MgHgTe2 (space group I-42d); r2SCAN+rVV10; mean phonon frequency (Mg) 228 cm-1; mean phonon frequency (Hg) 58 cm-1; mean phonon frequency (Te) 101 cm-1
CsTmZnSe3 (space group Cmcm, #63), temp. 300 K; r2SCAN+rVV10; lattice thermal conductivity (a) 2.7 W/(m K); lattice thermal conductivity (b) 0.71 W/(m K); lattice thermal conductivity (c) 1.6 W/(m K)
Gd5Y11O24 (space group P1, #1); r2SCAN and HSE06 (remark: signs depend on the cell's orientation); piezoelectric stress coefficient (e31) 0.00 C/m²; piezoelectric stress coefficient (e32) 0.00 C/m²; piezoelectric stress coefficient (e33) 0.00 C/m²; piezoelectric stress coefficient (e34) -0.01 C/m²; piezoelectric stress coefficient (e35) 0.00 C/m²; piezoelectric stress coefficient (e36) 0.00 C/m²
RbAuF6 (space group R-3, #148), hole transport; r2SCAN+SOC (remark: The holes are so heavy that they may hop rather than move in bands, which the calculation assumes); Seebeck coefficient at 300 K (doping 1e+18 per cm³) 847 μV/K; Seebeck coefficient at 300 K (doping 1e+19 per cm³) 649 μV/K; Seebeck coefficient at 300 K (doping 1e+20 per cm³) 450 μV/K; Seebeck coefficient at 300 K (doping 1e+21 per cm³) 249 μV/K
Cu2MnGaS4 (space group I-42m); r²SCAN; mean on site force constant (Cu) 80 N/m; mean on site force constant (Mn) 127 N/m; mean on site force constant (Ga) 164 N/m; mean on site force constant (S) 149 N/m
Ag3PO4 (space group P-43n), O 1s core level; HSE; binding energy from the valence band top 528.51 eV
CuPt-ordered In2AsP (space group R3m, #160); r2SCAN+rVV10; percent change of axes for 1 percent of volume (a) 0.33; percent change of axes for 1 percent of volume (c) 0.33
orthorhombic black elemental phosphorus; HSE06+SOC; undoped conductivity over relaxation time (c, 300 K) 0.00069 ×10¹⁸ per Ω m s; undoped conductivity over relaxation time (c, 600 K) 0.098 ×10¹⁸ per Ω m s; undoped conductivity over relaxation time (c, 900 K) 0.70 ×10¹⁸ per Ω m s